Computed values

Compound; System; Method; Remark; Initial-state contribution to the In 1s binding energy shift from the average over In atoms in the defect-free film [eV]; Defect-induced initial-state shift in the In 1s binding energy of the same atom [eV]
amorphous InGaZnO4 (cooled at 270 K/ps); "In atom (bonded to 5 O; 2.48 Å from the defect) at an O vacancy holding one H (charge +1; as H on metal; the missing O was bonded to 1 In and 2 Ga; nearest metals Ga at 1.8 Å, Ga at 2.0 Å, In at 2.5 Å, In at 3.2 Å and Zn at 3.2 Å)"; r2SCAN; "not checked against measurements; a learned potential made the glass; includes a lasting rearrangement of the glass; without the cell's charged background, about 0.2 eV higher per unit of positive charge; with the core hole its sign may differ"; 0.51; 0.22